crystal; symmetry; case; functional; remark; result
AlMnSSb; R3m, rhombohedral; -; PET-OMat-S (machine-learned potential); not the ground state; formation energy -0.31 eV per atom
Al3Sc2In2N7; I4/mmm; -1.5% biaxial strain in the (001) plane; r2SCAN meta-GGA; -; strain normal to the (001) plane 1.245 %